At the r2SCAN+U level, the (100) surface of Ni2Mn3O8 (#12) shows an E_ads(H2O) on a metal or metalloid ion of -0.99 eV, an E_ads(CO) on a metal or metalloid ion of -0.61 eV and a ΔΔE_ads(CO − H2O) at a metal/metalloid ion site of 0.39 eV. At the r2SCAN+U level, the (10-4) surface of Magnéli phase Ti9O17 shows an E_ads(H2O) on a metal or metalloid ion of -1.62 eV, an E_ads(CO) on a metal or metalloid ion of -0.91 eV and a ΔΔE_ads(CO − H2O) at a metal/metalloid ion site of 0.72 eV.